| Formula | Symmetry | Case | Method | Distance between the C-C neighbours that the load stretches most (at 17.5% shear strain) [Å] | Distance between the C-C neighbours that the load stretches most (at 21% shear strain) [Å] | Distance between the C-C neighbours that the load stretches most (at 24.5% shear strain) [Å] | Distance between the C-C neighbours that the load stretches most (at 28% shear strain) [Å] | Distance between the C-C neighbours that the load stretches most (at 30.2% shear strain) [Å] | Distance between the C-C neighbours that the load stretches most (at 31.5% shear strain) [Å] |
|---|---|---|---|---|---|---|---|---|---|
| C (carbon) | Fd-3m | (111)[11-2] shear superimposed on a constant hydrostatic tensile stress of 2 GPa, other stress components relaxed, stress and strain relative to the hydrostatic state | r2SCAN meta-GGA | 1.616 | 1.632 | 1.648 | 1.663 | 1.677 | 1.698 |